Calculated properties

With r2SCAN on r2SCAN+rVV10 geometries, we obtain for a surface Si atom (bonded to 3 Si, and to Al of the adsorbate; 0.2 Å below the adsorbate-free surface's top heavy atom) beside reacted AlMe2(OiPr) (split into C4H10AlO (on Si) and CH3 (on Si)) on adsorbate-free Si(100) with buckled Si-Si dimers in a p(2×2) arrangement (coverage 0.85 per nm²) (remark: other products may be lower) a Bader atomic charge q(Si) in the electronic ground state of -0.63 e and a Q_Bader of Si (final state, incl. core-hole charge) of -1.55 e.